Compound; System; Method; Result
gas-phase protolysis TaH3Cp2 + PH3 → TaH3(PH2)Cp + CpH; -; ωB97X-D3(BJ); "Ta-C distance (reacting bond in the first reactant) 2.38 Å; Ta-C Mayer bond order (reacting bond in the first reactant) 2.00; Hirshfeld charge on the Ta in the first reactant 0.25 e; H-P distance (reacting bond in the second reactant) 1.42 Å; H-P Mayer bond order (reacting bond in the second reactant) 0.98"
reactant complex of the gas-phase ligand exchange TaCp(CO)4 + AlCl3 → TaCl(CO)4 + AlCpCl2; singlet; ωB97X-D3(BJ); "Ta-C distance (bond that the reaction breaks) 2.39 Å; Ta-C Mayer bond order (bond that the reaction breaks) 1.99; Al-Cl distance (bond that the reaction breaks) 2.12 Å; Al-Cl Mayer bond order (bond that the reaction breaks) 1.09; Ta-Cl distance (bond that the reaction forms) 4.32 Å; Ta-Cl Mayer bond order (bond that the reaction forms) 0.03"
gas-phase protolysis TaH3Cp2 + CH3OH → TaH3(CH3O)Cp + CpH; -; ωB97X-D3(BJ); "Ta-C distance (reacting bond in the first reactant) 2.38 Å; Ta-C Mayer bond order (reacting bond in the first reactant) 2.00; Hirshfeld charge on the Ta in the first reactant 0.25 e; H-O distance (reacting bond in the second reactant) 0.96 Å; H-O Mayer bond order (reacting bond in the second reactant) 0.98"